First-principles data

1. HfO₂/GaN(0001) interface, N dangling bond (backed by three Ga) (charge -1; 1.1 Å into the GaN from the interface at the N face (000-1) of GaN; nearest its centre are N at 0.0 Å, Ga at 1.8 Å and Ga at 1.9 Å) in a stack: PBEsol on HSE06 geometries (remark: atoms' shifts narrowly missed their lab check; one small model of the interface) defect-induced initial-state O 1s core-level shift for one atom 3.6 Å from the defect center -0.15 eV
2. a-SiO₂-coated a-InGaZnO₄ (model structure 2), O vacancy (charge +2; 2.9 Å into the amorphous SiO2 from the interface; nearest its centre are O at 2.6 Å, O at 2.6 Å and O at 2.7 Å) in a stack: PBEsol on HSE06 geometries (remark: atoms' shifts narrowly missed their lab check; one small model of the interface; includes a wider rearrangement of the stack; atoms move off their sites) initial-state O 1s BE shift due to the defect for the atom with the lower of 2 distinct values 2.6 Å from its center 0.42 eV, defect-induced initial-state O 1s binding-energy shift for one atom 2.6 Å from the defect center (higher-valued of 2 site types at that distance) 0.64 eV, initial-state O 1s BE shift due to the defect for the atom with the lower of 2 distinct values 2.7 Å from its center 0.79 eV, defect-induced initial-state O 1s binding-energy shift for one atom 2.7 Å from the defect center (higher-valued of 2 site types at that distance) 0.94 eV, defect-induced initial-state Si 2p core-level shift for one atom 2.8 Å from the defect center 0.60 eV, defect-induced initial-state In 3d core-level shift for one atom 2.9 Å from the defect center 1.17 eV
3. amorphous In₂O₃ capped with amorphous HfO₂, O vacancy with added N (charge +4; spin moment 1 μB; 0.3 Å into the amorphous In2O3 from the interface; nearest its centre are N at 0.0 Å, O at 1.3 Å and O at 1.4 Å) in a stack: PBEsol on HSE06 geometries (remark: atoms' shifts narrowly missed their lab check; one small model of the interface; includes a wider rearrangement of the stack; atoms move off their sites) defect-induced initial-state O 1s core-level shift for one atom 1.3 Å from the defect center 2.63 eV, defect-induced initial-state O 1s core-level shift for one atom 1.4 Å from the defect center 2.80 eV, defect-induced initial-state Hf 4f core-level shift for one atom 2.3 Å from the defect center 0.46 eV, defect-induced initial-state Hf 4f core-level shift for one atom 2.4 Å from the defect center 0.21 eV, defect-induced initial-state O 1s core-level shift for one atom 2.7 Å from the defect center 0.40 eV, initial-state O 1s BE shift due to the defect for the atom with the lower of 2 distinct values 2.8 Å from its center 0.37 eV
4. a-HfO₂ between two TiN(001) contacts, N on O's site (2.4 Å into the amorphous HfO2 from the electrode's outer plane; nearest its centre are N at 0.0 Å, Hf at 2.0 Å and Hf at 2.0 Å) in a stack: PBEsol on r2SCAN geometries (remark: atoms' shifts narrowly missed their lab check; one small model of the interface; the stack has a lower, rebuilt form; includes a wider rearrangement of the stack) defect-induced initial-state O 1s core-level shift for one atom 3.2 Å from the defect center 0.04 eV, defect-induced initial-state N 1s core-level shift for one atom 3.3 Å from the defect center 0.02 eV, defect-induced initial-state O 1s core-level shift for one atom 3.4 Å from the defect center 0.48 eV
5. Al2O3 on Al0.25Ga0.75N(0001), O vacancy (charge +2; 3.0 Å into the amorphous Al2O3 from the interface at the Ga face (0001) of Al0.25Ga0.75N; nearest its centre are O at 2.0 Å, Al at 2.1 Å and O at 2.3 Å) in a stack: PBEsol on HSE06 geometries (remark: atoms' shifts narrowly missed their lab check; one small model of the interface; the glass has partly ordered) defect-induced initial-state O 1s binding-energy shift for one atom 2.8 Å from the defect center (higher-valued of 2 site types at that distance) 1.15 eV, initial-state O 1s BE shift due to the defect for the atom with the lower of 2 distinct values 2.9 Å from its center 0.60 eV, defect-induced initial-state O 1s binding-energy shift for one atom 2.9 Å from the defect center (higher-valued of 2 site types at that distance) 0.70 eV, defect-induced initial-state Al 2p core-level shift for one atom 3.0 Å from the defect center 0.79 eV, defect-induced initial-state Al 2p core-level shift for one atom 3.2 Å from the defect center 1.00 eV
6. monoclinic HfO₂(001) film on an amorphous SiO₂ substrate, O vacancy (charge +2; 0.6 Å into the amorphous SiO2 from the interface; nearest its centre are O at 1.6 Å, Si at 1.8 Å and O at 1.9 Å) in a stack: PBEsol on HSE06 geometries (remark: atoms' shifts narrowly missed their lab check; one small model of the interface; atoms move off their sites) defect-induced initial-state O 1s core-level shift for one atom 3.2 Å from the defect center 0.73 eV, initial-state contribution to the defect-induced Si 2p binding-energy shift ΔEB, averaged over 2 atoms at a distance of 3.3 Å from the defect center 0.65 eV, defect-induced initial-state Hf 4f core-level shift for one atom 3.4 Å from the defect center 1.07 eV, defect-induced initial-state Si 2p core-level shift for one atom 3.4 Å from the defect center 0.60 eV
7. amorphous InGaZn₄O₇ capped with amorphous Al₂O₃, O vacancy with added S (charge 0; 0.1 Å into the amorphous Al2O3 from the interface; nearest its centre are S at 0.0 Å, Zn at 2.2 Å and Zn at 2.3 Å) in a stack: PBEsol on HSE06 geometries (remark: atoms' shifts narrowly missed their lab check; one small model of the interface; includes a wider rearrangement of the stack) defect-induced initial-state O 1s binding-energy shift for one atom 3.0 Å from the defect center (higher-valued of 2 site types at that distance) 0.01 eV, initial-state O 1s BE shift due to the defect for the atom with the lower of 2 distinct values 3.1 Å from its center -0.18 eV, mean initial-state O 1s core-electron binding energy shift (ΔCEBE) induced by the defect on 2 atoms lying 3.1 Å from its centre, the higher in value of 2 classes at that radius -0.04 eV, change in O 1s binding energy on introducing the defect (initial-state model, single-atom value, 3rd highest among 3 kinds of site 3.2 Å from the defect centre) -0.39 eV, change in O 1s binding energy on introducing the defect (initial-state model, single-atom value, 2nd highest among 3 kinds of site 3.2 Å from the defect centre) -0.22 eV, initial-state O 1s core-level shift (CLS) in binding energy due to the defect for a single atom at 3.2 Å from its centre (highest in value of 3 inequivalent sites there) -0.07 eV
8. TiN(001)/a-ZrO₂/TiN(001) (+5.2 O/nm²), O vacancy (4.1 Å into the amorphous ZrO2 from the electrode's outer plane; nearest its centre are O at 1.4 Å, Zr at 1.7 Å and O at 1.9 Å) in a stack: PBEsol on r2SCAN geometries (remark: atoms' shifts narrowly missed their lab check; one small model of the interface; includes a wider rearrangement of the stack; atoms move off their sites; a lower structure may be missing) defect-induced initial-state O 1s core-level shift for one atom 3.3 Å from the defect center 0.14 eV, defect-induced initial-state Zr 3d core-level shift for one atom 3.5 Å from the defect center -0.04 eV, defect-induced initial-state O 1s core-level shift for one atom 3.5 Å from the defect center -0.10 eV, initial-state Zr 3d BE shift due to the defect for the atom with the lower of 2 distinct values 3.7 Å from its center 0.11 eV, defect-induced initial-state Zr 3d binding-energy shift for one atom 3.7 Å from the defect center (higher-valued of 2 site types at that distance) 0.37 eV